Calculated properties

compound, symmetry, case, functional, result
monoclinic HfO₂, -, Cu incorporated on the Hf sublattice, HSE06 hybrid DFT, "nearest-neighbour Cu–O distance, charge state -1 1.92 Å; Cu dopant offset from the lattice site at q = -1 0.26 Å; nearest-neighbour Cu–O distance, charge state -2 1.89 Å; Cu dopant offset from the lattice site at q = -2 0.67 Å; nearest-neighbour Cu–O distance, charge state -3 1.93 Å; Cu dopant offset from the lattice site at q = -3 0.91 Å"
B-Ta2O5, C2/c, interstitial Cu, r2SCAN meta-GGA, "nearest-neighbour Cu–O distance, charge state +3 1.93 Å; nearest-neighbour Cu–O distance, charge state +2 1.90 Å; nearest-neighbour Cu–O distance, charge state +1 1.90 Å"